formula; symmetry; case; method; remark; result
Sc5SeS4; R-3m; Te substituting for Se, 1 in 4; DFT (PBEsol); -; substitution energy 1.27 eV
cubic Y12Ni6Sn; No. 204; Pt_Ni defect, 1 of 12 replaced; r2SCAN meta-GGA; -; substitution energy -1.87 eV
orthorhombic KRbAsOF5; No. 44; -; SevenNet-l3i5 (machine-learned potential); -; "shear modulus (VRH average) 6.98 GPa; Hill-averaged Young's modulus 18.07 GPa; highest zone-center phonon frequency of the computed cell 845.9 cm-1; energy of mixing ΔE_mix (reference states: Rb2AsOF5 and K2AsOF5, both in space group I4mm) 2.756 meV atom⁻¹; VRH Poisson's ratio 0.294; longitudinal sound speed in the polycrystalline material 2.741 km s⁻¹"
HfTi3In2Al2; I4mm; -; PET-OMAD-S (machine-learned potential); -; bulk modulus B0 106 GPa
tetragonal MgNiSi; No. 139; Si_Mg^{×} defect, periodic cell with 30 atoms; r2SCAN meta-GGA; -; electronic density of states near the Fermi level (within about 0.4 eV) 0.440 states/eV per atom
tetragonal Ti4CoAg3; No. 123; -; DFT (PBEsol); doubtful: it relaxed to a cell whose proportions differ from the given one's by over 8%; atomic volume 15.4 Å³ per atom
trigonal Hf3ZrBi2P2(11-20); No. 156; 9.5 Å slab; DFT (PBEsol); -; surface energy γ 1.67 J m-2
ZrAgCu; P-6m2; Sc substituting for Zr, 1 in 12; DFT (PBEsol); -; substitution energy 0.04 eV
Pb8S5Se3; Pm; Cl substituting for S (site 2 of 5), 1 in 10; HSE06 hybrid DFT; doubtful: it includes the strain energy of another functional's geometry; substitution energy 0.00 eV
monoclinic AgCuO2(001); No. 14; 9.6 Å slab; MACE-MPA-0 (machine-learned potential); -; surface energy γ 0.64 J m-2
tetragonal SrMg2PtIn; No. 107; Mg_Pt^{×} defect, periodic cell with 25 atoms; HSE03; -; electronic density of states near the Fermi level (within about 0.4 eV) 0.491 states/eV per atom
ScRhCuSi2; I-4m2; -; r2SCAN meta-GGA; -; atomic volume 15.0 Å³ per atom
tetragonal MoRh2Cu(100); No. 139; 7.7 Å slab; BEEF-vdW; -; computed E_gap 0.00 eV
orthorhombic Y2Ir3GaSi4; No. 21; Al_Si defect (site 3 of 3), 1 of 12 replaced; r2SCAN meta-GGA; -; "unit-cell parameter a 5.897 Å; lattice parameter b 5.750 Å; c 10.03 Å; average distance from the dopant site to its 5 nearest neighbors 2.570 Å; per-atom volume change ΔV/V0 0.976 %"
tetragonal Ba9Ga4(101); No. 87; 10.4 Å slab; HSE06 hybrid DFT; -; electronic density of states near the Fermi level (within about 0.2 eV) 0.701 states/eV per atom
RhCo5Ni2; Pmmn; (100) surface, 10.1 Å film; r2SCAN meta-GGA; -; magnetization M 1.47 μ_B/atom
monoclinic La4FeRuRh2Ge8; No. 8; -; r2SCAN meta-GGA; -; atomic volume 20.2 Å³ per atom
tetragonal V3Au2; No. 139; Va_V^{×} defect (8-fold site), Au-rich limit, 25-atom supercell; r2SCAN meta-GGA; -; formation enthalpy 2.38 eV
TaMoN; P4/nmm; Zr substituting for Ta, 1 in 8; r2SCAN meta-GGA; -; "unit-cell parameter a 3.091 Å; c 7.817 Å; average distance from the dopant site to its 5 nearest neighbors 2.257 Å; per-atom volume change ΔV/V0 0.957 %"
rhombohedral Pt5Cu3; No. 166; Va_Pt^{×} defect (site 1 of 3), Cu-rich limit, 32-atom supercell; PET-MAD-S 1.6 (machine-learned potential); -; formation enthalpy 1.29 eV
monoclinic Ca2ZnGa6(110); No. 12; 20.1 Å slab; r2SCAN+D3(BJ); -; WF 3.26 eV
tetragonal HfTiMoNi; No. 99; -; vdW-DF-C09; without LO-TO splitting; maximum zone-center phonon frequency (no LO-TO splitting) 278 cm-1
tetragonal U2W(100); No. 139; 5.1 Å slab; r2SCAN meta-GGA; -; WF 3.22 eV
Hf3Zr3GaSb2; P-62m; -; DFT (PBEsol); -; "unit-cell parameter a 7.506 Å; c 3.860 Å; volumetric mass density 9.895 g/cm^3; mean nearest-neighbour distance 2.823 Å; average distance from Zr to its 11 nearest neighbors 3.148 Å"